r2SCAN+rVV10 run on cubic Yb-Bi compound Yb₄Bi₃ (I4̄3d) finished: energy of formation = -1.1 eV/atom
r2SCAN run on LiBS2 (I-42d) finished: energy of formation = -0.9 eV/atom
r2SCAN+U+rVV10 run on monoclinic rubidium tetrachloroferrate(III) (P2₁) finished: energy of formation = -1.5 eV/atom
r2SCAN+rVV10 run on CsAuCl3 (C2/m) finished: energy of formation = -1.3 eV/atom
r2SCAN run on scheelite-type lead molybdenum oxide finished: energy of formation = -2.0 eV/atom; vs expt.: formation enthalpy -1051.9 kJ/mol (wulfenite, 298.15 K)
r2SCAN+U run on triclinic Li₃Co₂(PO₄)(P₂O₇) (P1) finished: energy of formation = -2.3 eV/atom
HSEsol run on half-Heusler LiMgP finished: energy of formation = -0.9 eV/atom
r2SCAN run on tetragonal strontium zinc arsenide SrZn₂As₂ (I4/mmm) finished: energy of formation = -0.7 eV/atom
r2SCAN+rVV10 run on orthorhombic silver gold indium telluride AgAuIn₂Te₄ (Pbam) finished: energy of formation = -0.3 eV/atom
r2SCAN run on monoclinic strontium rhodium niobium oxide Sr₂RhNbO₆ (P2₁/c) finished: energy of formation = -2.7 eV/atom
r2SCAN+rVV10 run on rhombohedral Os₄GeSi₃ (R3) finished: energy of formation = -0.2 eV/atom
r2SCAN run on tetragonal barium strontium oxide Ba₉Sr₁₁O₂₀ (P4/mmm) finished: energy of formation = -2.9 eV/atom
r2SCAN run on GaIrSe (Pmn21) finished: energy of formation = -0.4 eV/atom
r2SCAN run on tetragonal CsV₂Se₂F (P4/mmm) finished: energy of formation = -1.7 eV/atom
r2SCAN+rVV10 run on Rb3Y2Cl9 (P321) finished: energy of formation = -2.5 eV/atom
r2SCAN+D4 run on rhombohedral trifluorosulfonium tetrafluoroborate (R3m) finished: energy of formation = -2.4 eV/atom; vs expt.: (SF3)(BF4) (phase not stated): formation enthalpy -2.332 eV/atom (298 K)
r2SCAN run on hexagonal Cs-V-Pb-Bi compound CsV₃Pb₄Bi (P6/mmm) finished: energy of formation = 0.0 eV/atom
r2SCAN run on monoclinic CaEu(CO₃)₂ (P2₁/m) finished: energy of formation = -2.4 eV/atom
r2SCAN run on tetragonal lanthanum lutetium antimonide LaLuSb (I4/mmm) finished: energy of formation = -1.0 eV/atom
r2SCAN run on hexagonal rubidium neodymium beryllium oxide RbNdBeO₃ (P6₃/mmc) finished: energy of formation = -2.8 eV/atom
r2SCAN+U run on rhombohedral NiPoF₆ (R3̄) finished: energy of formation = -2.3 eV/atom
r2SCAN run on monoclinic Ca-Mg-Ir compound Ca₂MgIr₂ (C2/c) finished: energy of formation = -0.4 eV/atom
r2SCAN+rVV10 run on trigonal barium rhodium iridium nitride Ba₂RhIrN₂ (P3̄m1) finished: energy of formation = -0.6 eV/atom
r2SCAN run on RbCo4O8 (I4/m) finished: energy of formation = -1.3 eV/atom